Sn₄SrSe₂S₃ [Imm2, No. 44]
functional: HSE
calculated E_g: 0.47 eV

TaHfSi₂C₄ [P3m1, No. 156]
functional: WC
calculated E_g: 0.00 eV

LiCN [Pmmn]
functional: DD-PBE0
calculated E_g: 7.68 eV

Ti₃S [Cmcm, No. 63]
functional: HSE
calculated E_g: 0.00 eV
measured: Ti3S (phase not stated): band gap = 0 eV (metallic, no gap)

Mo₂V₃ [I4/mmm, No. 139], in the Ti₃Mo₂ lattice
functional: HSE
calculated E_g: 0.00 eV

AlGa₃PAs₃ [Pmm2, No. 25]
functional: revM06
calculated E_g: 3.19 eV

alpha-quartz GeO₂, +0.8% uniaxial deformation along [11̄00]
functional: r²SCAN
calculated E_g: 4.21 eV
measured: unstrained GeO2 (hexagonal, quartz type, P3121): band gap = 6.6 eV

Al3BN4 [P-43m], +1% biaxial strain in the (110) plane
functional: r²SCAN
calculated E_g: 3.83 eV

h-MgO, +0.75% (112̄0) biaxial strain
functional: HSE
calculated E_g: 4.99 eV
measured: unstrained MgO (Fm-3m): band gap = 7.6 eV

ScLiRb₂F₆ [Fm3̄m, No. 225], in the Rb₂LiGaF₆ lattice
functional: GGA-PBEsol
calculated E_g: 7.00 eV

ZnMgO₂ [I4₁/amd, No. 141]
functional: HSE06@PBE
calculated E_g: 3.77 eV
measured: Mg0.5Zn0.5O (alloy): band gap = 4.5 eV (film, metastable solid solution)

HgF [I4/mmm, No. 139], 4 GPa
functional: r2SCAN+D3(BJ)
remark: doubtful: two programs disagree under rVV10
calculated E_g: 1.16 eV